DFT-PBEsol predicts that the trigonal Cu2HfP2(10-11) surface [P-3m1] (film 8.6 angstroms in thickness) has a work function Φ of 5.26 eV. r2SCAN+rVV10 predicts that the orthorhombic CoMoNi2(001) surface [Cmcm] (film 4.1 angstroms in thickness) has a work function Φ of 5.25 eV. HSE12s+SOC predicts that the monoclinic Ag4Au3Mg2(001) surface [C2/m] (film 8.1 angstroms in thickness) has a work function Φ of 4.60 eV. DFT (LDA) gives the tetragonal HfMoNb2(110) surface [P4/mmm] (film 9.1 angstroms in thickness) a work function Φ of 4.55 eV. r2SCAN+SOC predicts that the monoclinic Ag2Ba4N(010) surface [P21/m] (film 11.5 angstroms in thickness) (remark: doubtful: the cells may differ in a second way, such as a distortion that only some of them made, so their differences needn't come from the stated change) has a work function Φ of 2.15 eV. HSE12s gives the orthorhombic AlCuNi(001) surface [Cmcm] (film 5.7 angstroms in thickness) a work function Φ of 4.62 eV. DFT (LDA) predicts that a substitutional arsenic impurity at the selenium site in a sheet of Se2V (1/24 substitution) (remark: doubtful) has a work function Φ of 5.75 eV. HSEsol gives the orthorhombic PdV4(100) surface [Fmmm] (film 10.7 angstroms in thickness) a work function Φ of 3.95 eV. DFT-HSE06 gives the tetragonal As2GaPd7(100) surface [I4/mmm] (film 5.9 angstroms in thickness) a work function Φ of 4.56 eV. HISS predicts that the (0001) surface of Ag6Al [R-3] (11.6 Å film) has a work function Φ of 4.53 eV. HSE12s gives the monoclinic Au2NiSn4(001) surface [C2/m] (film 11.5 angstroms in thickness) a work function Φ of 4.61 eV. DFT-PBEsol predicts that the tetragonal NbO4Ru(110) surface [I41md] (film 9.6 angstroms in thickness) (remark: doubtful) has a work function Φ of 6.21 eV. DFT-r2SCAN gives the (110) surface of AuAl [P4/nmm] (10.0 Å film) a work function Φ of 4.53 eV. DFT-PBEsol gives a (001) film of Y4Ga2N (about 15 Å thick (on the ordered crystal's own axes)) a work function Φ of 2.86 eV. EV93 gives the cubic AlOs(110) surface [Pm-3m] (film 12.7 angstroms in thickness) a work function Φ of 4.42 eV. DFT-r2SCAN predicts that the tetragonal Pd3Sn(100) surface [I4/mmm] (film 6.1 angstroms in thickness) has a work function Φ of 4.63 eV. DFT-HSE06 gives the trigonal Al2C2TaTi3(11-20) surface [P3m1] (film 6.1 angstroms in thickness) a work function Φ of 3.25 eV. r2SCAN+rVV10 predicts that an atomically thin sheet of tetragonal GaNi5Se2 [I4/mmm] (layer count 2) has a work function Φ of 4.92 eV. DFT-PBEsol predicts that the rhombohedral Cu2NiPd(10-10) surface [R-3m] (film 5.2 angstroms in thickness) has a work function Φ of 4.86 eV. DFT-HSE06 gives the triclinic AlMo3V3(010) surface [P-1] (film 11.3 angstroms in thickness) a work function Φ of 4.12 eV. DFT-r2SCAN gives the (101) surface of CoCuSn4 [P4/mmm] (10.8 Å film) (remark: doubtful: the cells may be in different spin or electronic states, so their differences needn't come from the stated change) a work function Φ of 4.41 eV. DFT-HSE06 gives the monoclinic BaO3RhSr(100) surface [C2/m] (film 6.5 angstroms in thickness) a work function Φ of 2.59 eV. DFT-r2SCAN gives the (110) surface of Zr3Ti2Ag [P4/mmm] (6.5 Å film) a work function Φ of 3.85 eV. DFT-HSE06 gives the hexagonal AlNSiTi(10-10) surface [P63mc] (film 9.8 angstroms in thickness) (remark: doubtful: this k-mesh is coarse for a metal) a work function Φ of 3.69 eV.